Calculated properties

HSE predicts that the BaRu2Ge2(010) surface (Fddd, orthorhombic) (7.9 Å film) has a density of states N(E) averaged over approximately EF ± 0.2 eV of 0.436 states/eV per atom.

rev-vdW-DF2 gives a nanosheet of ordered SnS0.4Se1.6 (C2/m, monoclinic) (1 layer) a CBM depth below vacuum of 5.5 eV.

r2SCAN+D3(BJ)-ATM predicts that Ta substituting for Lu in Lu2Si2O7 (C2/m) (25% Ta) has a net spin magnetization integrated over the cell of 2 μ_B and a maximum atom-resolved spin moment of 1.032 μ_B.

DFT-LDA predicts that sodium substituting for indium (Na_In) in indium(III) arsenide (1 in 16) has a maximum atom-resolved spin moment of 0.000 μ_B.